First-principles data

With AM05+U, we obtain for BaTiTa2O8 (C2/m) a computed band gap of 3.50 eV.
With DFT-HSE06, we obtain for SnZrGe2O7 (C2) a computed band gap of 4.09 eV.
Calculations on TaWMo2N4 (P-3m1) (external pressure of 12 GPa) with vdW-DF2 yield a computed band gap of 0.00 eV.
With DFT-HSE06, we obtain for Y2IrSi (Amm2) a computed band gap of 0.00 eV.